orthorhombic LiScC [Pnma, no. 62] by HSE -> formation enthalpy -0.22 eV atom⁻¹
SbBO3 [R3] by GGA-PBE -> formation enthalpy -1.83 eV atom⁻¹
Ba2CaHgO4 [P4/mmm] by r²SCAN -> atomic volume 21.2 Å3/atom
orthorhombic RbPO$_{3}$ [Cmcm, no. 63] by r²SCAN -> calculated density 2.91 g/cm³, energy relative to the most stable decomposition products 67 meV per atom, atomization energy per atom 4.91 eV atom⁻¹